Computed values

## iridium monosilicide in P63/mmc, no. 194
PBE results
enthalpy of formation: -0.53 eV atom⁻¹
measured: IrSi (Pnma): formation enthalpy = -0.69383 eV/atom

## Ra3La4O9 in R3
r2SCAN results
enthalpy of formation: -3.24 eV atom⁻¹

## InNdTe4 in P4/nbm, no. 125
r2SCAN+rVV10 results
enthalpy of formation: -0.79 eV atom⁻¹

## zinc phosphate in P-1, no. 2
r2SCAN+rVV10 results
enthalpy of formation: -2.16 eV atom⁻¹
measured: Zn3(PO4)2 (phase not stated): formation enthalpy = -2899.5 kJ/mol, or -2.3116 eV/atom (298 K)

## IrSi2 in Fm-3m, no. 225
r2SCAN results
enthalpy of formation: -0.53 eV atom⁻¹

## HgSrI in R-3m, no. 166
r2SCAN results
enthalpy of formation: -1.16 eV atom⁻¹

## MgY2Ge2 in P4/mbm, no. 127
r2SCAN results
enthalpy of formation: -0.88 eV atom⁻¹

## InHf2B2 in P-6m2, no. 187
r2SCAN results
enthalpy of formation: -0.78 eV atom⁻¹